Si–O bond cleavage in Si(OH)3-OSi(OH)3 (a cluster model of SiO2) by H2O2 in aqueous solution with the reagent's O–O bond left intact, with 3 extra explicit water molecules and 1 M etchant, via an associative route by ωB97M-V/SMD//B3LYP-D4 (remark: this method missed its lab check) -> relative electronic energy of the product complex (separated reactants set to zero) -26.7 kJ/mol
β-Si3N4, Ge_N defect, N site surrounded by 3 Si atoms averaging 1.73 Å away, m_tot(q = +2) = 1 μB, m_tot(q = +1) = 0 μB by HISS (remark: one charge is never the lowest (negative U); such barriers missed their lab check, and real ones can be far lower) -> classical hole-capture energy barrier from the crossing of the configuration-coordinate curves, initial charge +1 0.02 eV, Marcus hole-capture barrier, q = +1 0.02 eV
Cl_Ni at the Σ11 (113)[1-10] symmetric tilt grain boundary in CaF2-type NiSi2, one solute per 0.72 nm² of boundary area by RPBE (remark: not checked against measurements) -> change in ideal work of separation per segregant atom, Rice-Wang thermodynamic model, segregant at its most favourable site on either fracture surface (negative if embrittling) -3.28 eV
two-atom system of uncharged Rh and Cs in free space, lowest-energy state found, with respect to the isolated atoms by scalar-relativistic r2SCAN (remark: not checked against measurements) -> energy relative to the separated atoms at R = 1.4 Å 41.70 eV, energy relative to the separated atoms at R = 1.5 Å 25.43 eV, energy relative to the separated atoms at R = 1.6 Å 14.93 eV, energy relative to the separated atoms at R = 1.8 Å 3.886 eV, energy relative to the separated atoms at R = 2 Å -0.310 eV, energy relative to the separated atoms at R = 2.2 Å -1.510 eV
Al3Lu in Pm-3m, Cl on Al's site by DFT (r2SCAN) -> defect relaxation volume (216-site supercell) 10.8 Å3, shortest defect–Lu distance 2.88 Å, distance of the Cl defect atom from the centre of its site 0.34 Å, Q_Bader(Cl), defect atom -0.94 e
Si(110) covered by a monolayer of hydrogen (one atom bound to each uppermost Si), GeH4 adsorbed, 1.25 nm² surface unit cell, gas-phase pressure of 10 Pa by transition-state theory on r2SCAN+rVV10 (remark: not checked against measurements) -> log10 θeq of the intact molecule at 250 °C, neglecting reactions -8.8
alpha-cristobalite SiO2 (101) surface, single silanol coverage 4.9 /nm², reaction O-Hf(NEtMe)3* → O-Hf(NEtMe)(NMeCHMe)* + HNEtMe (hydrogen transfer between ligands; following O-H* + Hf(NEtMe)4 → O-Hf(NEtMe)3* + HNEtMe; the grafted Hf is bonded to one O and one OH of the surface), A = 1.63 nm² per surface cell by rev-vdW-DF2//r2SCAN+rVV10 (remark: not checked against measurements; other bonds change too) -> energy of reaction to the separated products 1.76 eV, reaction energy ΔE before by-product desorption, products adsorbed 0.61 eV, desorption energy E_des (gaseous product) 1.16 eV
SiCl2CH2CHCH2 adsorbate on CoSi2(111), Si-terminated by rev-vdW-DF2 -> length of the longest Si-Cl bond within the adsorbed species 2.12 Å